Calculations on V5WRu2 (space group I4/mmm) with DFT-r2SCAN yield an absorption of a small sphere in water (400 to 700 nm) of 8.2 μm²/μm³ and an absorption of a small sphere in water (700 to 1350 nm) of 3.9 μm²/μm³. With r²SCAN+rVV10, we obtain for CaAuBi2 (space group P4/nmm) a mean Bader basin volume (Ca) of 14.3 Å³, a mean Bader basin volume (Au) of 25.1 Å³ and a mean Bader basin volume (Bi) of 33.0 Å³.